Relaxed structures from a DFT study of these cases:
- an O vacancy with added S near the interface of HfO2 on Si(001)
- an O vacancy near the interface of HfO2 on Si(001)

They can include metastable forms and reference structures, such as a clean host or a free molecule. Learned potentials proposed many of the starting structures, and made any amorphous part.

A periodic cell (H4Hf39O89SSi104, charge +1, net moment 1 μB), relaxed in r2SCAN:
237
Lattice="10.8885 0 0 0 10.8885 0 -0.3885 -0.5417 31.6355" pbc="T T T"
O 1.322 9.342 0.154
O 1.193 4.144 0.275
Si 7.647 8.379 0.38
Si 0.159 10.478 0.395
Si 5.369 10.712 0.416
Si 2.406 3.068 0.532
Si 10.87 5.187 0.644
Si 7.448 3.178 0.717
Si 5.83 4.97 0.718
Si 2.393 8.214 0.662
Si 1.237 1.309 1.662
Si 9.329 9.475 1.686
Si 6.541 1.337 1.825
Si 9.303 4.02 1.907
Si 3.976 4.101 1.915
Si 6.698 6.792 1.884
Si 3.93 9.496 1.851
Si 1.145 6.745 1.951
Si 2.553 0.009 3.15
Si 8.015 -0.021 3.092
Si 10.725 2.596 3.121
Si 5.28 8.123 3.203
Si 10.632 8.148 3.182
Si 5.221 2.655 3.264
Si 2.587 5.44 3.252
Si 8.053 5.465 3.276
Si 9.356 1.301 4.516
Si 1.187 4.011 4.497
Si 6.629 4.061 4.55
Si 1.159 9.52 4.493
Si 6.662 9.514 4.497
Si 3.874 1.309 4.595
Si 3.913 6.804 4.595
Si 9.384 6.8 4.627
Si 5.288 -0.046 5.89
Si 10.699 -0.04 5.898
Si 2.519 2.689 5.916
Si 8.005 2.685 5.882
Si 5.269 5.416 5.925
Si 10.757 5.392 5.899
Si 2.518 8.166 5.895
Si 7.983 8.165 5.912
Si 9.368 4.048 7.235
Si 3.909 9.498 7.241
Si 1.162 1.329 7.254
Si 6.636 1.326 7.25
Si 3.891 4.051 7.263
Si 1.2 6.767 7.267
Si 6.633 6.796 7.256
Si 9.346 9.5 7.275
Si 2.546 -0.027 8.59
Si 7.982 -0.031 8.639
Si 5.261 2.687 8.611
Si 10.71 2.699 8.618
Si 2.552 5.409 8.648
Si 8.012 5.428 8.583
Si 5.253 8.135 8.616
Si 10.704 8.123 8.622
Si 6.635 4.084 9.915
Si 1.2 9.493 9.939
Si 3.881 1.327 9.963
Si 9.355 1.345 9.966
Si 1.177 4.043 9.998
Si 3.927 6.767 9.987
Si 9.355 6.757 9.986
Si 6.598 9.492 9.986
Si 5.221 -0.026 11.346
Si 10.743 -0.021 11.295
Si 7.99 2.748 11.278
Si 5.299 5.399 11.339
Si 2.546 8.134 11.313
Si 7.945 8.091 11.334
Si 2.536 2.67 11.366
Si 10.721 5.413 11.379
Si 6.584 1.435 12.587
Si 9.355 9.488 12.564
Si 1.175 1.306 12.738
Si 3.934 4.034 12.677
Si 9.32 4.059 12.707
Si 1.245 6.77 12.703
Si 3.861 9.478 12.706
Si 6.618 6.732 12.762
Si 7.989 0.05 13.798
Si 10.687 8.147 13.957
Si 2.519 -0.076 14.128
Si 5.276 2.711 14.097
Si 10.687 2.709 14.062
Si 2.661 5.409 14.076
Si 5.206 8.11 14.075
Si 7.993 5.37 14.163
Si 6.655 9.607 15.106
Si 9.238 1.318 15.298
Si 3.973 1.252 15.428
Si 1.206 4.075 15.358
Si 9.451 6.758 15.387
Si 1.116 9.409 15.439
Si 6.613 4.029 15.577
Si 3.956 6.766 15.59
Si 8.082 8.352 16.413
Si 2.625 2.716 16.644
Si 1.995 7.59 16.647
Si 10.31 10.589 16.582
Si 5.531 -0.014 16.737
Si 0.333 5.834 16.694
Si 7.676 2.296 16.782
Si 5.31 5.382 17.063
O 9.144 9.469 17.169
O 6.608 1.121 17.287
O 6.912 7.701 17.283
S 3.684 4.169 17.829
O 1.951 1.896 17.853
O 4.971 9.91 17.94
H 8.359 2.834 17.983
O 10.52 0.367 18.062
H 2.19 7.992 18.058
O -0.011 5.366 18.194
O 5.865 5.821 18.549
Hf 5.986 8 19.082
Hf 9.221 10.214 19.348
O 7.736 8.941 19.402
Hf 0.981 1.354 19.483
O 3.92 7.888 19.598
O 1.665 10.249 19.572
Hf 3.681 10.013 19.713
O 10.588 2.826 19.801
O 8.086 0.897 19.886
O 4.351 1.081 19.916
O 8.607 6.144 19.872
Hf 10.136 4.844 19.974
O 6.03 3.012 20.103
O 10.132 8.726 20.327
Hf 4.013 3.179 20.367
Hf 6.872 4.957 20.502
O 2.509 4.563 20.599
O 5.509 9.723 20.603
O 8.538 3.778 20.696
O 10.485 0.361 20.809
Hf 6.264 0.886 20.789
O 6.537 7.131 20.794
O 2.152 2.006 21.026
O 4.853 5.059 21.108
Hf 3.355 6.615 21.18
Hf 8.411 7.845 21.207
Hf 9.223 2 21.41
Hf 0.877 9.564 21.499
O 0.338 5.285 21.559
O 1.545 7.636 21.612
O 2.972 10.078 21.643
O 7.659 9.887 21.879
O 7.323 1.927 22.207
Hf 1.649 3.832 22.335
O 4.136 2.839 22.371
O 4.431 7.686 22.356
O 6.934 4.938 22.543
O 9.15 6.355 22.451
O -0.217 2.826 22.578
O 5.262 0.429 22.653
Hf 3.216 0.847 22.788
Hf 5.725 9.111 22.77
O 10.204 8.738 22.873
O 3.076 5.439 22.985
Hf 0.173 6.772 23.03
O 1.097 -0.244 23.276
Hf 5.057 4.525 23.3
O 7.442 7.978 23.279
O 9.248 0.77 23.403
O 2.041 2.255 23.678
Hf 8.64 9.764 23.74
Hf 0.221 1.475 24.112
Hf 6.797 1.499 24.117
O 0.885 5.047 24.078
Hf 7.862 6.024 24.053
O 1.656 7.732 24.373
O 3.313 -0.258 24.515
O 6.092 3.288 24.493
O 5.747 6.018 24.545
O 6.707 10.365 24.453
O 4.993 8.609 24.771
O 9.959 6.668 24.866
Hf 2.647 6.002 24.982
O 3.7 4.239 25.134
O 8.582 4.438 25.229
Hf 1.673 9.575 25.297
O 5.118 1.352 25.565
O 0.279 2.866 25.557
O 8.902 9.624 25.723
O 0.739 0.4 25.815
O 8.029 1.517 25.769
Hf 10.542 4.808 25.793
O 7.672 7.055 25.876
Hf 4.806 10.289 25.911
Hf 5.694 7.278 26.125
Hf 4.4 2.99 26.457
O 3.681 6.851 26.515
O 1.435 5.662 26.57
Hf 9.43 7.778 26.599
Hf 7.8 3.305 26.831
O 0.377 8.707 26.767
O 3.079 9.499 26.805
O 5.945 4.213 26.927
O 6.256 9.222 27.066
Hf 8.033 -0.12 27.318
Hf 0.493 1.836 27.38
O 2.521 2.706 27.367
O 9.78 3.383 27.365
O 9.915 5.996 27.528
O 4.51 0.355 27.94
O 9.838 0.506 27.884
O 7.091 1.714 27.998
Hf 2.344 6.682 28.144
O 6.14 6.755 28.132
O 8.912 8.909 28.236
O 1.451 0.234 28.569
O 7.843 4.333 28.748
O 3.688 5.307 28.701
Hf -0.049 9.733 28.706
O 4.747 2.969 28.787
Hf 3.147 9.949 28.823
Hf 5.88 4.913 28.894
Hf 10.089 4.627 29.029
O 1.67 8.483 29.03
O 0.539 2.989 29.106
O 6.962 -0.417 29.208
Hf 2.515 3.641 29.173
O 1.208 5.382 29.205
Hf 6.396 8.503 29.19
Hf 5.656 1.185 29.284
O 4.415 8.472 29.259
O 7.508 7.356 30.495
O 10.205 10.258 30.524
O 4.437 -0.018 30.648
O 2.787 2.428 30.743
O 5.361 4.88 30.808
H 7.273 2.302 30.874
O 9.764 5.127 30.922
H 2.658 6.991 31.146
O 6.105 9.024 31.582

A periodic cell (H4Hf39O89SSi104), relaxed in r2SCAN:
237
Lattice="10.8885 0 0 0 10.8885 0 -0.3885 -0.5417 31.6355" pbc="T T T"
O 1.321 9.345 0.155
O 1.194 4.149 0.272
Si 7.645 8.38 0.386
Si 0.159 10.482 0.403
Si 5.364 10.711 0.422
Si 2.406 3.071 0.541
Si 7.444 3.181 0.723
Si 5.827 4.974 0.725
Si 10.872 5.19 0.652
Si 2.39 8.218 0.672
Si 1.236 1.312 1.671
Si 9.328 9.478 1.691
Si 6.539 1.337 1.829
Si 9.303 4.022 1.912
Si 3.974 4.105 1.923
Si 6.698 6.794 1.892
Si 3.928 9.498 1.861
Si 1.145 6.748 1.961
Si 8.014 -0.018 3.098
Si 10.724 2.6 3.13
Si 2.553 0.012 3.159
Si 5.28 8.125 3.212
Si 10.631 8.151 3.19
Si 5.22 2.656 3.27
Si 2.588 5.443 3.262
Si 8.054 5.468 3.282
Si 9.354 1.303 4.526
Si 1.187 4.014 4.509
Si 1.159 9.523 4.504
Si 6.663 9.517 4.508
Si 3.875 1.312 4.607
Si 6.629 4.063 4.558
Si 3.913 6.807 4.608
Si 9.384 6.802 4.638
Si 5.289 -0.043 5.898
Si 10.699 -0.037 5.904
Si 2.52 2.692 5.924
Si 8.004 2.688 5.888
Si 5.27 5.418 5.932
Si 10.757 5.396 5.907
Si 2.519 8.169 5.902
Si 7.984 8.168 5.919
Si 9.367 4.052 7.246
Si 1.162 1.332 7.266
Si 6.636 1.33 7.262
Si 3.892 4.054 7.276
Si 1.201 6.771 7.28
Si 6.633 6.799 7.268
Si 3.909 9.502 7.253
Si 9.347 9.503 7.286
Si 2.548 -0.023 8.595
Si 7.984 -0.028 8.643
Si 5.263 2.69 8.616
Si 10.71 2.702 8.623
Si 8.014 5.432 8.587
Si 5.253 8.138 8.621
Si 10.705 8.127 8.627
Si 2.554 5.414 8.654
Si 6.639 4.088 9.925
Si 1.203 9.496 9.949
Si 3.883 1.329 9.975
Si 9.356 1.348 9.977
Si 1.177 4.047 10.008
Si 3.929 6.771 10.001
Si 9.355 6.761 9.997
Si 6.6 9.495 9.996
Si 5.224 -0.021 11.346
Si 10.746 -0.018 11.298
Si 7.992 2.752 11.278
Si 5.302 5.402 11.341
Si 2.549 8.139 11.318
Si 7.947 8.094 11.334
Si 2.536 2.674 11.364
Si 10.724 5.416 11.379
Si 6.588 1.439 12.596
Si 9.352 9.495 12.572
Si 1.176 1.311 12.745
Si 3.933 4.038 12.685
Si 9.321 4.062 12.713
Si 1.242 6.778 12.713
Si 3.866 9.483 12.715
Si 6.619 6.737 12.77
Si 7.988 0.056 13.79
Si 10.686 8.151 13.955
Si 2.521 -0.069 14.127
Si 5.273 2.712 14.093
Si 10.689 2.714 14.062
Si 2.661 5.414 14.072
Si 5.214 8.117 14.074
Si 7.998 5.376 14.161
Si 6.673 9.606 15.118
Si 9.241 1.315 15.296
Si 3.978 1.251 15.445
Si 1.214 4.074 15.367
Si 9.459 6.76 15.4
Si 1.119 9.41 15.438
Si 6.616 4.03 15.576
Si 3.962 6.77 15.588
Si 8.096 8.351 16.403
Si 2.635 2.72 16.639
Si 1.997 7.585 16.642
Si 10.317 10.591 16.576
Si 5.54 -0.014 16.731
Si 0.339 5.831 16.688
Si 7.677 2.295 16.773
Si 5.316 5.387 17.056
O 9.155 9.471 17.184
O 6.612 1.124 17.3
O 6.934 7.706 17.299
S 3.681 4.188 17.831
O 1.971 1.917 17.875
H 8.364 2.837 17.971
O 4.986 9.913 17.955
O 10.529 0.377 18.061
H 2.182 7.993 18.053
O -0.011 5.376 18.198
O 5.87 5.826 18.551
Hf 5.989 8.01 19.066
Hf 9.225 10.217 19.337
O 7.732 8.957 19.419
Hf 0.981 1.359 19.476
O 3.922 7.896 19.605
O 1.668 10.255 19.578
Hf 3.686 10.019 19.709
O 10.591 2.833 19.81
O 8.089 0.899 19.892
O 4.347 1.09 19.927
O 8.611 6.157 19.884
Hf 10.14 4.853 19.968
O 6.025 3.02 20.111
O 10.13 8.734 20.331
Hf 4.007 3.188 20.354
Hf 6.868 4.97 20.492
O 2.505 4.574 20.602
O 5.503 9.737 20.62
O 8.534 3.786 20.683
O 10.484 0.367 20.812
Hf 6.265 0.897 20.79
O 6.535 7.142 20.791
O 2.147 2.013 21.031
O 4.85 5.07 21.106
Hf 3.356 6.626 21.177
Hf 8.404 7.853 21.206
Hf 9.225 2.012 21.402
Hf 0.876 9.575 21.499
O 0.334 5.292 21.564
O 1.543 7.645 21.616
O 2.971 10.088 21.648
O 7.646 9.9 21.896
O 7.328 1.938 22.208
Hf 1.65 3.838 22.334
O 4.125 2.857 22.368
O 4.431 7.691 22.362
O 6.932 4.953 22.539
O 9.15 6.367 22.46
O -0.22 2.833 22.584
O 5.264 0.451 22.662
Hf 3.217 0.863 22.782
Hf 5.72 9.123 22.77
O 10.202 8.747 22.88
O 3.075 5.448 22.988
Hf 0.172 6.781 23.03
O 1.093 -0.237 23.282
Hf 5.056 4.535 23.294
O 7.435 7.985 23.284
O 9.242 0.777 23.414
O 2.04 2.262 23.682
Hf 8.637 9.769 23.743
Hf 0.218 1.482 24.113
Hf 6.8 1.507 24.115
O 0.884 5.056 24.083
Hf 7.859 6.031 24.054
O 1.658 7.74 24.377
O 3.315 -0.244 24.516
O 6.09 3.294 24.482
O 6.699 10.374 24.465
O 5.746 6.023 24.55
O 4.988 8.615 24.777
O 9.961 6.675 24.873
Hf 2.647 6.009 24.983
O 3.699 4.246 25.139
O 8.581 4.446 25.236
Hf 1.675 9.586 25.295
O 5.122 1.364 25.576
O 0.276 2.874 25.561
O 8.894 9.631 25.729
O 0.741 0.411 25.819
O 8.025 1.524 25.777
Hf 10.542 4.817 25.797
O 7.672 7.063 25.88
Hf 4.807 10.299 25.912
Hf 5.694 7.286 26.128
Hf 4.398 2.999 26.463
O 3.682 6.857 26.519
O 1.436 5.671 26.576
Hf 9.432 7.786 26.602
Hf 7.803 3.309 26.838
O 0.374 8.72 26.764
O 3.078 9.51 26.807
O 5.948 4.214 26.931
O 6.253 9.227 27.073
Hf 8.031 -0.117 27.325
Hf 0.492 1.843 27.383
O 2.52 2.712 27.374
O 9.782 3.391 27.37
O 9.915 6.005 27.534
O 4.513 0.359 27.948
O 9.837 0.513 27.887
O 7.096 1.718 28.012
O 6.139 6.758 28.136
Hf 2.352 6.689 28.15
O 8.915 8.916 28.241
O 1.452 0.241 28.572
O 3.691 5.308 28.703
Hf -0.049 9.74 28.712
O 4.749 2.972 28.793
O 7.846 4.339 28.754
Hf 3.146 9.956 28.827
Hf 5.882 4.916 28.901
Hf 10.093 4.636 29.036
O 1.666 8.489 29.028
O 0.539 2.995 29.111
O 6.959 -0.417 29.214
Hf 2.514 3.645 29.181
O 1.213 5.388 29.209
Hf 6.386 8.505 29.199
Hf 5.658 1.189 29.296
O 4.402 8.464 29.252
O 7.504 7.358 30.497
O 10.209 10.264 30.528
O 4.432 -0.025 30.646
O 2.787 2.429 30.748
O 5.362 4.883 30.812
H 7.263 2.307 30.876
O 9.77 5.134 30.927
H 2.653 6.997 31.153
O 6.097 9.021 31.576

A periodic cell (H4Hf39O89SSi104, charge +1, net moment 1 μB), relaxed in r2SCAN:
237
Lattice="10.8885 0 0 0 10.8885 0 -0.3885 -0.5417 31.6355" pbc="T T T"
O 1.326 9.338 0.147
O 1.213 4.146 0.24
Si 7.633 8.353 0.366
Si 0.158 10.467 0.41
Si 5.342 10.675 0.428
Si 2.415 3.058 0.528
Si 7.444 3.161 0.707
Si 5.825 4.955 0.717
Si -0.003 5.173 0.654
Si 2.386 8.202 0.673
Si 1.245 1.299 1.667
Si 9.321 9.453 1.678
Si 6.54 1.312 1.811
Si 9.313 3.997 1.899
Si 3.978 4.085 1.919
Si 6.702 6.771 1.883
Si 3.924 9.468 1.876
Si 1.151 6.729 1.966
Si 8.015 -0.039 3.091
Si 10.734 2.583 3.13
Si 2.557 -0.004 3.162
Si 5.291 8.1 3.217
Si 10.631 8.133 3.187
Si 5.228 2.633 3.261
Si 2.597 5.424 3.265
Si 8.066 5.446 3.272
Si 9.364 1.281 4.522
Si 1.199 3.995 4.516
Si 6.643 4.039 4.549
Si 1.164 9.503 4.503
Si 6.674 9.496 4.511
Si 3.889 1.29 4.607
Si 3.925 6.782 4.614
Si 9.393 6.779 4.635
Si 5.303 -0.062 5.903
Si 10.711 -0.056 5.906
Si 2.54 2.669 5.927
Si 8.019 2.67 5.886
Si 5.289 5.392 5.931
Si 10.77 5.38 5.912
Si 7.999 8.147 5.922
Si 2.53 8.151 5.903
Si 1.181 1.309 7.268
Si 6.656 1.311 7.267
Si 3.922 4.025 7.281
Si 9.381 4.032 7.25
Si 1.218 6.753 7.287
Si 6.65 6.776 7.269
Si 3.923 9.482 7.258
Si 9.365 9.481 7.291
Si 2.565 -0.044 8.606
Si 8.008 -0.045 8.646
Si 5.292 2.666 8.637
Si 10.735 2.685 8.622
Si 2.582 5.39 8.647
Si 8.03 5.413 8.596
Si 5.272 8.117 8.622
Si 10.726 8.112 8.64
Si 3.905 1.303 9.99
Si 9.387 1.329 9.979
Si 1.211 4.027 10.005
Si 6.671 4.067 9.953
Si 3.952 6.743 9.999
Si 9.375 6.74 10.006
Si 1.225 9.478 9.973
Si 6.621 9.478 9.994
Si -0.114 -0.019 11.319
Si 8.05 2.736 11.299
Si 2.576 8.101 11.326
Si 7.967 8.085 11.338
Si 5.248 -0.053 11.359
Si 2.561 2.657 11.377
Si -0.122 5.4 11.373
Si 5.315 5.382 11.357
Si 6.616 1.426 12.584
Si 9.378 9.484 12.576
Si 3.948 4.017 12.712
Si 9.422 4.035 12.733
Si 1.264 6.752 12.733
Si 3.894 9.432 12.729
Si 1.217 1.301 12.78
Si 6.646 6.718 12.77
Si 8.008 0.048 13.786
Si -0.164 8.159 13.965
Si 2.56 -0.103 14.133
Si 5.31 2.694 14.092
Si 2.655 5.375 14.118
Si 8.075 5.372 14.112
Si 5.23 8.064 14.113
Si -0.109 2.709 14.156
Si 6.675 9.603 15.106
Si 9.266 1.311 15.29
Si 4.022 1.205 15.397
Si 9.46 6.79 15.387
Si 1.245 4.122 15.542
Si 6.701 4.056 15.502
Si 1.132 9.43 15.465
Si 3.914 6.722 15.63
Si 8.111 8.38 16.399
Si 10.328 -0.268 16.606
Si 5.565 -0.004 16.715
Si 7.703 2.301 16.743
Si 1.973 7.607 16.688
Si 0.268 5.897 16.758
Si 5.352 5.325 16.996
O 9.156 9.49 17.213
O 6.688 1.083 17.284
Si 2.368 3.039 17.325
O 6.953 7.704 17.29
O 1.896 1.496 17.502
S 4.5 3.345 17.508
H 8.357 2.852 17.958
O 5.015 9.935 17.973
O 10.452 0.441 18.096
H 2.189 8.036 18.09
O -0.116 5.448 18.276
O 5.821 5.824 18.5
O 2.114 3.454 18.937
Hf 5.957 8.054 18.986
Hf 9.162 10.285 19.34
Hf 0.978 1.518 19.367
O 7.677 8.98 19.425
O 3.897 8.015 19.614
O 1.648 10.399 19.58
Hf 3.651 10.1 19.672
O 10.437 2.864 19.795
O 8.518 6.166 19.829
O 8.018 0.957 19.926
O 4.266 1.163 19.918
Hf 10.104 4.891 20.049
O 5.899 3.073 20.239
Hf 3.849 3.188 20.179
O 10.078 8.787 20.312
Hf 6.766 5.024 20.388
O 8.439 3.854 20.714
O 4.341 5.131 20.732
O 6.44 7.149 20.724
O 5.455 9.866 20.668
O 10.454 0.44 20.786
Hf 6.205 1.016 20.81
O 2.025 2.111 21.103
Hf 8.365 7.83 21.134
Hf 3.355 6.88 21.241
Hf 9.2 2.063 21.387
O 0.735 5.199 21.393
Hf 0.811 9.68 21.454
O 1.492 7.732 21.569
O 2.923 10.13 21.635
O 7.649 9.884 21.887
O 7.322 1.976 22.243
O 3.848 3.044 22.314
O 9.265 6.233 22.302
O 6.716 5.073 22.418
O 4.464 7.789 22.431
O -0.242 2.86 22.644
Hf 1.685 3.749 22.58
O 5.204 0.587 22.684
Hf 3.153 0.871 22.791
Hf 5.766 9.246 22.755
O 10.203 8.704 22.854
O 3.023 5.531 22.959
Hf 0.223 6.771 22.966
O 7.473 7.924 23.195
O 1.04 -0.216 23.28
Hf 4.963 4.556 23.309
O 9.201 0.755 23.413
Hf 8.66 9.731 23.713
O 2 2.192 23.841
Hf 7.841 6.018 23.996
Hf 6.806 1.502 24.14
O 0.858 5.042 24.089
Hf 0.115 1.456 24.167
O 1.632 7.749 24.347
O 5.931 3.252 24.395
O 6.714 10.368 24.368
O 3.295 -0.246 24.51
O 5.751 5.996 24.561
O 9.928 6.663 24.797
O 5.015 8.642 24.791
Hf 2.619 6.055 25.015
O 3.636 4.271 25.116
O 8.524 4.434 25.219
Hf 1.639 9.595 25.295
O 0.212 2.882 25.574
O 5.157 1.338 25.653
O 8.866 9.652 25.708
O 0.7 0.408 25.837
O 8.016 1.539 25.791
Hf 10.492 4.835 25.798
O 7.673 7.087 25.786
Hf 4.742 10.286 25.957
Hf 5.707 7.297 26.114
Hf 4.384 3.005 26.446
O 3.679 6.888 26.508
O 1.405 5.722 26.575
Hf 9.419 7.804 26.569
O 0.351 8.717 26.728
O 3.021 9.532 26.817
Hf 7.805 3.306 26.905
O 5.947 4.198 26.902
O 6.242 9.237 27.071
Hf 8.007 -0.123 27.345
Hf 0.476 1.856 27.406
O 2.506 2.72 27.361
O 9.779 3.428 27.392
O 9.873 6.024 27.509
O 9.81 0.532 27.897
O 4.485 0.33 27.988
O 7.089 1.708 28.042
O 6.148 6.757 28.109
Hf 2.379 6.729 28.172
O 8.905 8.923 28.211
O 1.427 0.254 28.577
O 3.695 5.306 28.675
Hf -0.079 9.749 28.719
O 4.739 2.962 28.754
O 7.823 4.343 28.766
Hf 5.863 4.916 28.896
Hf 3.109 9.969 28.883
Hf 10.117 4.678 29.048
O 1.617 8.504 29.026
O 0.541 3.019 29.114
O 6.925 -0.434 29.223
Hf 2.519 3.65 29.178
O 1.218 5.417 29.195
O 4.315 8.39 29.181
Hf 6.32 8.492 29.21
Hf 5.639 1.182 29.322
O 7.472 7.341 30.464
O 10.2 10.25 30.53
O 4.388 -0.088 30.634
O 2.8 2.417 30.726
O 5.344 4.862 30.796
H 7.245 2.29 30.851
O 9.783 5.143 30.931
H 2.647 6.992 31.142
O 6.057 8.977 31.54

A periodic cell (H4Hf39O89SSi104, charge +2), relaxed in r2SCAN:
237
Lattice="10.8885 0 0 0 10.8885 0 -0.3885 -0.5417 31.6355" pbc="T T T"
O 1.331 9.353 0.149
O 1.214 4.154 0.241
Si 7.634 8.358 0.369
Si 0.158 10.477 0.412
Si 5.342 10.677 0.432
Si 2.415 3.066 0.528
Si 7.444 3.169 0.707
Si 5.825 4.961 0.716
Si -0.003 5.181 0.651
Si 2.386 8.212 0.673
Si 1.244 1.31 1.668
Si 9.32 9.462 1.679
Si 6.539 1.321 1.81
Si 9.312 4.007 1.899
Si 3.978 4.094 1.919
Si 6.7 6.778 1.885
Si 3.922 9.477 1.88
Si 1.149 6.739 1.964
Si 8.015 -0.029 3.089
Si 10.734 2.595 3.13
Si 2.556 0.008 3.164
Si 5.291 8.11 3.219
Si 10.631 8.143 3.186
Si 5.228 2.643 3.26
Si 2.596 5.435 3.263
Si 8.065 5.456 3.272
Si 9.363 1.293 4.52
Si 1.198 4.008 4.514
Si 6.642 4.049 4.547
Si 1.163 9.514 4.502
Si 6.673 9.509 4.509
Si 3.887 1.304 4.608
Si 3.923 6.793 4.613
Si 9.391 6.791 4.635
Si 5.303 -0.049 5.902
Si 10.71 -0.044 5.903
Si 2.539 2.686 5.927
Si 8.019 2.682 5.886
Si 5.288 5.403 5.928
Si 10.769 5.393 5.911
Si 2.529 8.163 5.902
Si 7.998 8.162 5.92
Si 9.38 4.046 7.249
Si 1.179 1.323 7.264
Si 6.655 1.325 7.265
Si 3.919 4.044 7.283
Si 1.214 6.768 7.287
Si 6.648 6.789 7.263
Si 3.922 9.494 7.255
Si 9.363 9.495 7.288
Si 2.563 -0.03 8.6
Si 8.008 -0.029 8.646
Si 5.29 2.682 8.633
Si 10.737 2.7 8.62
Si 8.029 5.431 8.593
Si 5.271 8.127 8.618
Si 10.721 8.127 8.639
Si 2.579 5.411 8.652
Si 6.664 4.09 9.945
Si 3.901 1.318 9.982
Si 9.388 1.348 9.977
Si 1.21 4.043 10.005
Si 3.948 6.77 10.008
Si 9.372 6.756 10.004
Si 1.218 9.499 9.968
Si 6.622 9.486 9.986
Si -0.116 -0.001 11.323
Si 5.245 -0.044 11.346
Si 8.048 2.764 11.287
Si 2.564 8.134 11.333
Si 7.966 8.1 11.341
Si 2.564 2.669 11.376
Si -0.124 5.417 11.371
Si 5.31 5.4 11.36
Si 6.63 1.42 12.552
Si 9.384 9.493 12.577
Si 3.943 4.03 12.712
Si 9.417 4.054 12.728
Si 1.266 6.764 12.73
Si 3.901 9.46 12.738
Si 1.213 1.329 12.781
Si 6.641 6.735 12.772
Si 8.018 0.063 13.787
Si -0.156 8.171 13.968
Si 5.353 2.72 14.073
Si 2.648 5.386 14.123
Si 8.074 5.392 14.113
Si 5.209 8.069 14.124
Si 2.533 -0.077 14.17
Si -0.125 2.727 14.155
Si 6.649 9.629 15.08
Si 4.168 1.127 15.34
Si 9.273 1.319 15.297
Si 9.441 6.823 15.381
Si 6.725 4.059 15.509
Si 1.2 4.164 15.533
Si 1.127 9.428 15.493
Si 3.903 6.717 15.64
Si 8.079 8.397 16.413
Si 10.317 -0.267 16.616
Si 1.971 7.608 16.714
Si 5.613 -0.009 16.776
Si 7.734 2.314 16.761
Si 0.231 5.93 16.781
Si 5.334 5.295 16.982
O 9.128 9.502 17.207
O 6.714 1.096 17.31
O 6.925 7.688 17.273
Si 2.29 3.124 17.366
S 4.434 3.297 17.401
O 1.863 1.566 17.474
H 8.387 2.868 17.973
O 5.038 9.922 17.983
O 10.446 0.428 18.105
H 2.191 8.04 18.112
O -0.134 5.442 18.284
O 5.801 5.779 18.484
O 2.108 3.511 18.971
Hf 5.952 8.025 19
Hf 0.971 1.509 19.376
O 7.676 8.954 19.408
Hf 9.152 10.274 19.357
O 3.9 7.998 19.609
O 1.651 10.398 19.567
Hf 3.649 10.082 19.693
O 10.436 2.854 19.801
O 8.502 6.143 19.814
O 8.013 0.949 19.929
O 4.27 1.144 19.899
Hf 10.092 4.882 20.074
O 5.894 3.053 20.212
Hf 3.85 3.17 20.198
O 10.079 8.77 20.305
Hf 6.763 4.999 20.393
O 8.436 3.836 20.73
O 4.345 5.115 20.717
O 6.438 7.124 20.723
O 5.463 9.846 20.669
O 10.455 0.428 20.782
Hf 6.201 0.999 20.814
O 2.029 2.09 21.093
Hf 8.37 7.811 21.133
Hf 3.357 6.86 21.247
Hf 9.198 2.045 21.404
O 0.744 5.189 21.394
Hf 0.809 9.663 21.456
O 1.498 7.719 21.561
O 2.922 10.109 21.633
O 7.672 9.856 21.866
O 7.312 1.959 22.247
O 3.852 3.03 22.305
O 9.278 6.214 22.275
O 6.715 5.051 22.42
O 4.467 7.777 22.428
O -0.239 2.852 22.642
Hf 1.684 3.741 22.585
O 5.197 0.561 22.681
Hf 3.147 0.844 22.807
O 10.215 8.69 22.845
Hf 5.778 9.225 22.758
O 3.03 5.517 22.956
Hf 0.231 6.758 22.966
O 7.485 7.906 23.185
O 1.045 -0.221 23.269
Hf 4.966 4.542 23.326
O 9.212 0.744 23.396
Hf 8.672 9.721 23.709
O 2.003 2.181 23.84
Hf 7.848 6.002 23.999
O 0.864 5.029 24.088
Hf 0.119 1.447 24.172
Hf 6.804 1.485 24.15
O 1.635 7.737 24.343
O 6.737 10.351 24.345
O 5.924 3.234 24.407
O 3.291 -0.264 24.517
O 5.759 5.986 24.559
O 9.926 6.649 24.785
O 5.027 8.638 24.789
Hf 2.623 6.045 25.021
O 3.639 4.26 25.118
O 8.527 4.42 25.215
Hf 1.634 9.576 25.308
O 0.219 2.873 25.574
O 5.161 1.314 25.654
O 8.877 9.641 25.701
O 0.698 0.394 25.834
O 8.023 1.527 25.785
Hf 10.494 4.823 25.799
O 7.678 7.076 25.78
Hf 4.731 10.27 25.972
Hf 5.714 7.288 26.117
Hf 4.392 2.991 26.448
O 3.684 6.884 26.505
O 1.407 5.717 26.574
Hf 9.42 7.794 26.571
O 0.356 8.698 26.732
O 3.014 9.519 26.827
Hf 7.809 3.297 26.909
O 5.951 4.191 26.9
O 6.245 9.229 27.067
Hf 8.01 -0.132 27.343
Hf 0.481 1.846 27.411
O 2.512 2.71 27.36
O 9.784 3.42 27.39
O 9.875 6.012 27.503
O 9.812 0.523 27.895
O 4.482 0.32 27.993
O 7.087 1.697 28.033
O 6.155 6.752 28.108
Hf 2.384 6.727 28.175
O 8.906 8.914 28.208
O 1.426 0.246 28.578
O 3.7 5.301 28.671
Hf -0.08 9.742 28.728
O 4.743 2.954 28.751
O 7.826 4.333 28.764
Hf 5.865 4.91 28.895
Hf 3.107 9.963 28.9
Hf 10.123 4.671 29.048
O 1.616 8.498 29.034
O 0.546 3.013 29.113
O 6.927 -0.442 29.22
Hf 2.523 3.646 29.176
O 1.222 5.413 29.192
O 4.314 8.381 29.178
Hf 6.32 8.486 29.213
Hf 5.642 1.174 29.322
O 7.473 7.343 30.468
O 10.195 10.254 30.532
O 4.385 -0.093 30.634
O 2.803 2.42 30.729
O 5.345 4.865 30.795
H 7.246 2.295 30.852
O 9.784 5.147 30.927
H 2.65 7.001 31.146
O 6.056 8.98 31.543
